rVV10 predicts that Na2RuBr6 (space group R-3) has an average volume per atom of 27.5 Å³ per atom.
r2SCAN predicts that Nb4Ni (space group Fmmm) has an average volume per atom of 16.5 Å³ per atom.
HSE06 predicts that CaAu3Al2 (space group P6/mmm) has an average volume per atom of 19.6 Å³ per atom.
r2SCAN gives Y2Pd2Ge (space group Immm) an average volume per atom of 20.5 Å³ per atom.